Calculated properties

formula  system  theory  remark  result
hydrogen-covered germanium (111) surface  reaction SiH2Cl2(g) + H* → SiH2Cl* + HCl(g) (exchange with a surface group; the two bonds swap partners) at a surface Ge atom, 1.25 nm² surface cell  transition-state theory on ωB97M-V//r2SCAN+rVV10  not checked against measurements  log10 of the reaction rate per free site in s⁻¹ from the gas at 1 Torr and 300 °C -15.0; log10 of the reaction rate per free site in s⁻¹ from the gas at 1 Torr and 400 °C -12.5; log10 of the reaction rate per free site in s⁻¹ from the gas at 1 Torr and 500 °C -10.5; log10 k (s⁻¹) for barrier crossing from the adsorbed state, 300 °C -6.3; log10 k (s⁻¹) for barrier crossing from the adsorbed state, 400 °C -3.5; log10 k (s⁻¹) for barrier crossing from the adsorbed state, 500 °C -1.5
silylated a-SiO2 (OSiMe3: 2.1 nm⁻², OH: 2.1 nm⁻²)  etch step (*O)3Si(OH) + H2O(g) → (*O)2Si(OH)2 + *OH (H2O breaking the Si-O back bond), reacting Si initially has O nearest neighbors at 1.60, 1.61, 1.62 and 1.65 Å and loses its bond to the one at 1.65 Å, 1.45 nm² cell  transition-state theory on HSE06-D3(BJ)//r2SCAN+rVV10  r2SCAN+rVV10 missed its lab check on barriers; a higher saddle may lie on the way; one patch of a glass that a learned potential made; one site of one small amorphous model  log10 of the reaction rate per free site in s⁻¹ from the gas phase at 1 Torr and 25 °C -16.7; log10 of the reaction rate per free site in s⁻¹ from the gas phase at 1 Torr and 250 °C -8.7; log10 of the reaction rate per free site in s⁻¹ from the gas phase at 1 Torr and 600 °C -4.4; log₁₀ of the surface reaction rate constant k (s⁻¹) from the adsorbed state at 25 °C -13.5; log₁₀ of the surface reaction rate constant k (s⁻¹) from the adsorbed state at 250 °C -2.6; log₁₀ of the surface reaction rate constant k (s⁻¹) from the adsorbed state at 600 °C 3.2